Computed values

1. YRuO6Cl [Pc, no. 7]: r²SCAN+rVV10 magnetic moment 0.00 μ_B/atom